First-principles data

At the GGA-PBEsol level, a neutral Zr vacancy defect (Vac_Zr) in a sheet of ZrS₂ (zirconium disulphide) (36-atom cell) shows a thickness t measured between outermost atomic centres of 3.983 Å, a mean radial displacement of the defect's first coordination shell (positive outward) of -0.295 Å and a largest displacement magnitude among host-lattice atoms of 0.784 Å.

At the MACE-MPA-0 (machine-learned potential) level, Pd₃NiFe₄B₈ (Cm, #8) shows a V/N of 8.9 Å³/atom.

According to optB86b-vdW, W-site Nb (Nb_W) (site 2 of 4) in W₂SeTe₃ (Pm, #6) (25% Nb) has a density of states N(E) averaged over approximately EF ± 0.4 eV of 0.356 states/eV per atom.

According to r2SCAN+rVV10, the (10-10) surface of WN (P63mc) (10.0 Å film) (remark: doubtful: it includes the strain energy of another functional's geometry) has a surface energy γ of 1.47 J m⁻².

According to GGA-PBEsol, a neutral Ga vacancy defect (Vac_Ga) in GaInS₂ (Pmn2₁, #31) (32-atom cell) has a mean radial displacement of the defect's first coordination shell (positive outward) of -0.185 Å and a largest displacement magnitude among host-lattice atoms of 0.821 Å.

At the PBE+U level, a (101̄0)-oriented surface of 2H-CuGaO₂ (13.1 Å film) (remark: doubtful: it includes the strain energy of another functional's geometry) shows a surface energy γ of 0.74 J m⁻².

According to PBE+D3(BJ), Zn substituting for In (next to 1 In and 3 Te) in In2TeSe (R3m) (under -4.5% of biaxial strain in the (0001) plane (on the ordered crystal's own axes), 12.5% Zn) (remark: doubtful) has a total magnetic moment per cell of 0.329 μ_B and a maximum local spin moment of 0.049 μ_B.

According to GGA-PBE, MoW₃Te₃Se₅ (Pm, #6) has a density of states N(E) averaged over approximately EF ± 0.4 eV of 0.278 states/eV per atom.

According to GGA-PBE, a neutral Ge vacancy defect (Vac_Ge) (site 2 of 11) in Ge₁₁Si (P1, #1) (24-atom cell, Si-rich) has an E_f of 2.18 eV.

According to HSE06@PBE, Ge₂N₂O (Cmc2₁, #36) has a calculated bandgap of 4.26 eV.

At the PET-OMat-S (machine-learned potential) level, a (111)-oriented surface of CdPt₃ (Pm3̄m, #221) (9.2 Å film) shows a surface energy γ of 1.13 J m⁻².

According to PBE0@PBE, a (0001)-oriented surface of hexagonal germanium(IV) oxide (9.5 Å film) has a VBM depth below vacuum of 10.00 eV.